{"formula": "Ga3AlP4", "sg": "#215", "case": "La substitutional on Ga, ordered phase of the alloy", "xc": "HSE", "nearest-neighbor La-P distance (charge state 0) [Å]": 2.74, "La displacement from the ideal lattice site, charge state 0 [Å]": 0.14}